{"formula": "L11 NiCu", "sg": "R-3m, #166", "xc": "vdW-DF-C09", "remark": "doubtful", "density of states within about 0.2 eV of the Fermi level [states/eV per atom]": 0.859}